orthorhombic CuInSSe (space group I2₁2₁2₁), Zn substitutional on Cu (Zn_Cu), 1/8 substitution | DFT-HSE06 | energy of substitution: 0.50 eV
ScMo3Fe8 (space group P3m1), V substituting for Mo (next to 12 Fe and 4 Mo), 1 in 9 | DFT-PBEsol (remark: doubtful) | energy of substitution: -0.17 eV
monoclinic Ga₃Al₅As₇Sb (space group Cm), Hg substitutional on Ga (Hg_Ga) (site 2 of 3), 1/6 substitution | AM05 (remark: doubtful: it includes the strain energy of another functional's geometry) | energy of substitution: 1.45 eV
monoclinic Ag₂CdSnSe₄ (space group Pm), In substitutional on Cd (In_Cd), 1/4 substitution | r2SCAN+D3(BJ) (remark: doubtful: it includes the strain energy of another functional's geometry) | energy of substitution: -0.44 eV
trigonal Cd₃HgZn₂S₆ (space group P3m1), Al substitutional on Cd (Al_Cd) (site 1 of 3), 1/12 substitution | DFT-r2SCAN | energy of substitution: -0.02 eV
cubic K₂Pt (space group Fm3̄m), Cs substitutional on K (Cs_K), 1/16 substitution | DFT-HSE06 | energy of substitution: -0.02 eV
In4GaP2As3 (space group P1), Sn substituting for P (next to 1 Ga and 3 In), 1 in 6 | DFT-HSE06 (remark: doubtful: it includes the strain energy of another functional's geometry) | energy of substitution: 2.00 eV
monoclinic PdCuP₂O₇ (space group C2), F substitutional on O (F_O) (site 3 of 4), 1/21 substitution | DFT-r2SCAN (remark: not the ground state; doubtful: it includes the strain energy of another functional's geometry) | energy of substitution: -0.30 eV
monoclinic Ga₂AlAs₃ (space group C2), Ge substitutional on As (Ge_As) (site 2 of 3), 1/24 substitution | TM (remark: doubtful: it includes the strain energy of another functional's geometry) | energy of substitution: 1.37 eV
epsilon-Fe₅Al₈, Pd substitutional on Al (Pd_Al) (12-fold site), 1/16 substitution | SevenNet-0 (machine-learned potential) | energy of substitution: -0.62 eV
orthorhombic Ga₄Al₃P₇ (space group Imm2), Pb substitutional on Ga (Pb_Ga) (site 2 of 2), 1/8 substitution | DFT (LDA) (remark: doubtful: it includes the strain energy of another functional's geometry) | energy of substitution: 2.11 eV
monoclinic KLaSiS₄ (space group P2₁), Pb substitutional on K (Pb_K), 1/4 substitution | DFT-r2SCAN | energy of substitution: 3.37 eV
polar orthorhombic hafnium dioxide (space group Pca2₁), F substitutional on O (F_O) (4-fold site), 1/16 substitution | DFT (LDA) (remark: doubtful: it includes the strain energy of another functional's geometry) | energy of substitution: 2.35 eV
Rb2NaAsF6 (space group Fm-3m), Mg substituting for Na, 1 in 4 | DFT (LDA) (remark: doubtful: it includes the strain energy of another functional's geometry) | energy of substitution: 0.18 eV
BaCa2Mg9 (space group C2/m), Sn substituting for Mg (site 2 of 3), 1 in 27 | DFT-r2SCAN | energy of substitution: -0.87 eV
cubic Ti₃AlC (space group Pm3̄m), Zn substitutional on Al (Zn_Al), 1/8 substitution | r2SCAN+rVV10+SOC | energy of substitution: 0.41 eV
cubic mercury(II) fluoride, In substitutional on Hg (In_Hg), 1/16 substitution | PET-OMat-S (machine-learned potential) | energy of substitution: -3.83 eV
orthorhombic Hf₂ZrIrN (space group Cmcm), Pb substitutional on Ir (Pb_Ir), 1/6 substitution | r2SCAN+SOC | energy of substitution: 2.64 eV
trigonal TaWGe (space group P31m), vanadium substitutional on Ta, 1/9 substitution | GAM (remark: doubtful: it includes the strain energy of another functional's geometry) | energy of substitution: 0.68 eV
monoclinic Pd₅Zn₆ (space group C2/m), Ni substitutional on Pd (Ni_Pd) (site 3 of 3), 1/15 substitution | DFT-r2SCAN | energy of substitution: 0.88 eV
In3Te4 (space group R-3m), Rh substituting for In (site 2 of 2), 1 in 12 | rVV10 | energy of substitution: -0.05 eV
Hf2V3Fe (space group R-3m), Zr substituting for Hf, 1 in 8 | DFT-r2SCAN | energy of substitution: 0.15 eV
tetragonal RuAl₂ (space group I4/mmm), Ti substitutional on Al (Ti_Al), 1/18 substitution | DFT-HSE06 | energy of substitution: 0.99 eV
tetragonal Y₂Pd₉Te (space group P4/mmm), Sc substitutional on Y (Sc_Y), 1/4 substitution | PET-OMAD-S (machine-learned potential) | energy of substitution: 0.02 eV